Simulation summary

[HSE06] K3TiCl6 [R-3]: largest on-site spin moment = 0.880 μ_B
[HSE06] CmO2(1 1 0) surface [Fm-3m, #225], film thickness 9.5 Å: largest on-site spin moment = 5.931 μ_B